compound	system	functional	⟨Ti–S⟩ [Å]	⟨Ti–C⟩ [Å]	intermolecular d_min(S···H) [Å]	intermolecular d_min(C···H) [Å]	shortest intermolecular H···H distance [Å]
solid Ti(C3H9SSi)2(C5H5)2 (C3H9SSi has SMILES C[Si](C)(C)[S-])	molecular crystal, space group P21/c, 8 formula units per primitive cell	rev-vdW-DF2	2.425	2.401	2.63	2.55	2.15